TlHF2 [I4/mcm] by PBEsol => volume 15.1 Å3/atom
rubidium hydrosulfide [R3m, No. 160] by PET-OMat-S (machine-learned potential) => volume 27.9 Å3/atom
Al<sub>8</sub>C<sub>2</sub>S<sub>3</sub>O<sub>5</sub> [P1, No. 1] by r2SCAN => volume 14.5 Å3/atom
LuCu<sub>2</sub>Si<sub>2</sub> [I4/mmm, No. 139] by r²SCAN+SOC => volume 15.0 Å3/atom